With SevenNet-l3i5 (machine-learned potential), we obtain for AuNbPt (Cmcm) a VRH shear modulus G of 44.02 GPa, an E_VRH of 122.8 GPa, an isotropic Poisson ratio (VRH) of 0.396, a longitudinal wave velocity of the polycrystalline aggregate of 4.011 km/s, a transverse wave speed cT in a polycrystalline solid of 1.668 km/s and a Debye temperature from elastic constants of 218.6 K.

Calculations on a copper-on-palladium substitution (site 4 of 7) in Pd7Pt5 (Cm) (1/21 substitution) with r²SCAN yield a near-Fermi-level density of states (DOS, window half-width ≈ 0.4 eV) of 1.496 states/eV per atom.

Calculations on the (11-20) surface of Sc4RhInGa2 (R-3m) (4.7 Å film) with HSE (remark: doubtful: it includes the strain energy of another functional's geometry) yield a surface energy of 1.1 J/m².

With r²SCAN, we obtain for Ca2Au3InAl2Ga2 (I212121) an average distance d_avg from Al to the 4 nearest atoms of 2.607 Å.

Calculations on Rb substituting for Sr in SrAl4O7 (C2/c) (1 in 4) with PET-OMat-S (machine-learned potential) yield a substitutional energy of 4.1 eV.

With GGA-PBEsol, we obtain for the (11-20) surface of F6SrZn2 (P-31m) (film thickness 5.3 Å) an EA of 3.3 eV.

With r²SCAN, we obtain for MoPd2 (Immm) a crystallographic density Dx of 11.50 g/cc, an average distance from each atom to its closest neighbor of 2.728 Å and an average distance d_avg from Pd to the 12 nearest atoms of 2.760 Å.

With PET-OMAD-S (machine-learned potential), we obtain for the (1 1 0) surface of GeRu2Ti (Fm-3m) (film thickness 4.3 Å) a surface energy of 2.3 J/m².

With r2SCAN+D3(BJ)+SOC, we obtain for the (0 0 1) surface of Nb2Ta8Zr (C2/m) (film thickness 14.3 Å) a work function Φ of 3.8 eV.

With r²SCAN, we obtain for the (11-20) surface of C3W4 (R-3m) (film thickness 6.0 Å) a near-Fermi-level density of states (DOS, window half-width ≈ 0.2 eV) of 0.478 states/eV per atom.

With MGGAC, we obtain for a neutral vacancy on the gadolinium sublattice (5-fold site) in Cl3Gd2 (C2/m) (simulation box of 30 atoms) a total spin moment per cell of 80 μB and a largest on-site spin moment of 6.948 μB.

With DD-RSH-CAM, we obtain for a beryllium-on-aluminum substitution (next to 2 As and 2 P) in Al3As2InP2 (P-4m2) (1/12 substitution) (remark: doubtful: differences from other cells or methods may come from unequal k-meshes, smearings or other settings) a calculated maximum bandgap in the neighbourhood of the Fermi energy of 1.312 eV.